Simulation summary

Crystal & Symmetry & System & Method & Remark & Electron affinity [eV] \\
\hline
orthorhombic YSc2InN4 & No. 74 & (1 1 0) facet, 11.5 Å thick film & DFT-PBEsol & - & 2.72 \\
trigonal Cd2SnS2Se & No. 156 & (11-20) facet, 7.9 Å thick film & HISS & - & 3.63 \\
orthorhombic RbInPo & No. 63 & (0 0 1) facet, 11.0 Å thick film & HSEsol & doubtful: this k-mesh is coarse for a metal & 2.75 \\
orthorhombic Cs3AuGe4 & No. 59 & (1 0 0) facet, 17.8 Å thick film & r2SCAN+D3(BJ) & - & 1.85 \\
orthorhombic Si2GeSn & No. 42 & (0 1 0) facet, H-terminated 14.5 Å slab & DFT (r2SCAN) & - & 3.81 \\
KIrS2 & - & thin film exposing the (11-20) face, around 11 Å in thickness, indices relative to the ordered structure's axes, outermost K exchanged for Cs & DFT (r2SCAN) & - & 1.96 \\
WMoS2Se2 & Pmc21 & sheet, 2 layers & HSE06+D3(BJ) & - & 3.83 \\
Cu2SiS3 & - & (010) film, about 11 Å thick (on the ordered crystal's own axes), with Se for the outermost S & TASK & - & 3.61 \\
rhombohedral scandium(III) telluride (Sc2Te3) & No. 167 & (0001) facet, 6.6 Å thick film & DFT (LDA) & - & 4.46 \\
tetragonal Rb2NiCl5 & No. 107 & (1 0 0) facet, 7.0 Å thick film & DFT (r2SCAN) & - & 5.87 \\
monoclinic Pb3SSeTe & No. 11 & (1 1 0) facet, 7.7 Å thick film & hybrid DFT (HSE06) & - & 3.22 \\
trigonal MgYAlGe2 & No. 156 & (11-20) facet, 4.2 Å thick film & hybrid DFT (HSE06) & - & 3.35 \\